Simulation summary

formula  symmetry  method  mixing energy relative to AuSnAs and AuGeAs in the C2 structure [meV per atom]
triclinic ordered AuSn0.5Ge0.5As  No. 1  r2SCAN+D3(BJ)-ATM  11.84